Computed values

Q: What does LAK give for a neutral v(Ba) center in Sn3Ba (space group #194) (24-atom simulation cell, Sn-rich chemical potentials) (remark: doubtful: it includes the strain energy of another functional's geometry)?
A: The formation enthalpy is 0.85 eV.

Task: estimate the LAK result for a neutral v(O) center (next to 3 Mg and 1 Zn) in ZnMgO2 (space group #160) (28-atom cell, chemical potentials of the pure elements) (remark: doubtful: it includes the strain energy of another functional's geometry).
Answer: formation enthalpy 6.00 eV

Q: What does PBEsol give for a neutral N interstitial in willemite-II Si3N4 (space group I-43d) (28-atom cell, N-rich) (remark: doubtful: it includes the strain energy of another functional's geometry)?
A: The formation enthalpy is 4.32 eV.

Task: estimate the LDA result for a neutral v(Si) center in stishovite (silica) (24-atom simulation cell, Si-rich chemical potentials).
Answer: formation enthalpy 14.89 eV